[PBE+D3(BJ)] Hf3 Te4 (space group R-3m), (0001) biaxial strain, ε = -1.5%: density of states within about 0.2 eV of the Fermi level = 0.835 states/eV per atom, mean in-plane stress, positive in tension = -1.208 GPa
[rev-vdW-DF2] Mo1 Re1 S4 (space group P-6m2), under an applied pressure of 3 GPa: density of states within about 0.2 eV of the Fermi level = 0.542 states/eV per atom, largest spin moment on one atom = 0.000 μB